Computed values

Compound; System; Method; Remark; cc component of the optical mass tensor for undoped host bands rigidly filled to the same electron density [m_0]; Optical effective mass perpendicular to the c axis (undoped host, rigid bands, same electron concentration) [m_0]
4H-SiC (P63mc) doped with nitrogen to 1.3×10²¹ cm⁻³ (2.78% of the carbon sites); neutral dopant in a periodic supercell, hexagonal site with 4 Si neighbors, undoped r2SCAN lattice parameters, 3m site symmetry, without SOC; LAK on r²SCAN geometries; "the same calculation in HSE06 missed its lab check; another form is close in energy, and other methods may prefer it"; 0.707; 0.387
Sb-doped ZnO (P63mc, 2.08% of Zn sites substituted, 8.8×10²⁰ cm⁻³); without spin-orbit coupling, r2SCAN cell size and shape kept as before doping, periodically spaced neutral dopants, local point group 3m; LAK on r²SCAN geometries; "the same calculation in HSE06 missed its lab check; another form is close in energy, and other methods may prefer it"; 0.427; 0.443